Compound  System  Functional  Remark  Result
gas-phase ion-pair formation e⁻ + BMe(PH3) → B(PH3)⁺ + CH3⁻ + e⁻  -  B2GP-PLYP-D3(BJ)//ωB97X-D3(BJ)  not checked against measurements; a ground state's spin is unsure  thermochemical threshold E$_{th}$(0 K) 10.51 eV
chlorinated (0001) face of α-phase Al$_2$O$_3$ with surface densities of 5.1 nm⁻² for terminal Cl and 5.1 nm⁻² for μ-OH  etch step *AlCl + *O + HF(g) + HF(g) → *AlCl-F + *O-H + HF(g) (HF splitting its H-F bond over AlCl and O, with a second HF as the proton's relay), supercell cross-section 1.37 nm²  HSE06-D3(BJ)//r2SCAN+rVV10  not checked against measurements; a higher saddle may lie on the way; the saddle covers only a later part of the step  activation energy E$_a$ referenced to the path's starting point 0.21 eV; relative TS energy (separated reactants = 0) -0.51 eV; effective barrier (largest energy rise from an earlier to a later state along the pathway, including desorption) 0.45 eV
single Ga atom on freestanding pristine monolayer 1H-MoTe$_2$  -  r2SCAN+rVV10  this method missed its lab check  adsorption energy at the most stable site, relative to the isolated atom (positive = bound) 1.39 eV; transition-state energy for penetration relative to the free atom 0.70 eV; ΔE at the most stable site vs. bulk Ga 1.65 eV; transition-state energy for passing through the sheet, relative to bulk Ga 3.73 eV
In2O3 (Ia-3) with Hf on 3.12% of the In sites (9.5×10²⁰ cm⁻³)  periodic array of neutral dopants, site beside 6 O, at the undoped r2SCAN lattice, site symmetry 2, no spin-orbit coupling  DFT (r2SCAN)  the same calculation in HSE06 missed its lab check; another form is close in energy, and other methods may prefer it  shift of the absorption onset to higher energy on filling the rigid bands of the undoped host with as many electrons 1.221 eV; m*$_e$,opt of the undoped host in the RBA at matched carrier density 0.389 m_e; unscreened plasma energy of the undoped host in the rigid-band approximation at the same electron concentration 1.84 eV